Simulation summary

At the r2SCAN+rVV10 level, Ca₄BiI₅ (space group C2/m, no. 12) shows an electron mass (along b) of 0.30 m_e, an electron mass (along c) of 0.38 m_e and an electron mass (normal to the bc plane) of 2.4 m_e.
At the r2SCAN+rVV10 shifted to the HSE06 gap level, C₁₂H₁₆O₄ (space group P1̄, no. 2) shows an onset of direct absorption at 1 per μm of 5.06 eV, a calculated onset above band gap of 0.02 eV, an onset of direct absorption at 10 per μm of 5.13 eV, a direct absorption at 589 nm of 0.00 per μm and an efficiency of an ideal solar cell 0.5 μm thick by direct absorption of 0.0 %.
According to r2SCAN, K₂TlAlO₄ (space group I4̄, no. 82) has a volume of 16.5 Å³ per atom.
At the r2SCAN level, La₃NbO₄Se₂F₂ (space group Pnma, no. 62) shows an electrons per atom (filled shells, La 5d) of 1.3, a band centre from the valence band top (filled shells, La 5d) of -3.62 eV, an electrons per atom (filled shells, La 4f) of 0.2, a band centre from the valence band top (filled shells, La 4f) of -2.70 eV, an electrons per atom (filled shells, Nb 4d) of 2.6 and a band centre from the valence band top (filled shells, Nb 4d) of -5.08 eV.
According to r2SCAN, Sr₃Pd₂Sn₂ (space group Pbcm, no. 57) has a calculated band gap of 0.00 eV.
At the r2SCAN level, Gd2Ag2SeS3 (space group Cm) shows an electrons per atom (filled shells, Ag 4d) of 9.8, a band centre from the valence band top (filled shells, Ag 4d) of -3.64 eV, an electrons per atom (filled shells, Gd 5d) of 1.8, an electrons per atom (filled shells, Gd 4f) of 7.1, a band centre from the valence band top (filled shells, Gd 4f) of -5.01 eV and an electrons per atom (filled shells, Se 4p) of 4.7.
At the r2SCAN level, the Mössbauer hyperfine parameters of 119Sn in BaMgGaSn₂ (space group I4̄m2, no. 119) shows an isomer shift against CaSnO3 or SnO2 (Sn) of 2.15 mm/s, a quadrupole splitting (Sn) of 1.74 mm/s, a field gradient Vzz (Sn) of -20.8 ×10²¹ V/m² and a field gradient's asymmetry (Sn) of 0.28.
At the r2SCAN+U level, In₃CrF₆ (space group R3̄, no. 148) shows an electron density of states mass of 0.79 m_e, an effective density of conduction states at 300 K of 1.8e+19 per cm³, a distance to the next conduction band of its spin of 0.00 eV, a distance to the conduction bottom of the other spin of 0.49 eV, a hole mass of 0.79 m_e and a hole density of states mass of 2.3 m_e.
According to r2SCAN, CeCuAsH (space group P3̄m1, no. 164) has a resistivity times mean free path along worst axis of 351 ×10⁻¹⁶ Ω m² and a spin polarisation of current of 59 %.
At the r2SCAN level, ScNiAl₂ (space group Cmcm, no. 63) shows a volume of 15.8 Å³ per atom.
At the r2SCAN level, ZrTl (space group P4/mmm, no. 123) shows a mean Bader charge (Zr) of 1.00 e and a mean Bader charge (Tl) of -1.00 e.
According to r2SCAN, Zr3Tc2Al (space group P4/mmm) has a colour CIELAB (L*) of 79, a colour CIELAB (a*) of -1, a colour CIELAB (b*) of -2 and a colour CIELAB (C*) of 2.